DFT results

With rev-vdW-DF2, we obtain for SiHF adsorbed on Si-terminated CoSi2(111) a shortest bond from adsorbate Si to surface Co of 2.24 Å, a shortest bond from adsorbate Si to surface Si of 2.50 Å, a F-Si bond length within the adsorbate of 1.61 Å and a Si-H bond length within the adsorbate of 1.49 Å. Calculations on adsorbed SiF2I on Co/Si-terminated CoSi(100) with rev-vdW-DF2 yield a shortest bond from adsorbate Si to surface Co of 2.19 Å, a shortest bond from adsorbate I to surface Co of 2.63 Å, a F-Si bond length within the adsorbate of 1.61 Å and a Si-I bond length within the adsorbate of 2.81 Å. Calculations on SiH2(NEt2)2 adsorbed on bare Co(0001) (non-dissociative adsorption, θ = 0.68 nm⁻²) with vdW-DF2 (remark: at best metastable, as a reacted form is lower in r2SCAN+rVV10) yield a shortest bond from adsorbate Si to surface Co of 2.33 Å.